Computed values

At the LDA level, Al7InN4P4 [#8] (ε_biax = +2% in the (010) plane) shows a volume of 15.4 Å³ per atom.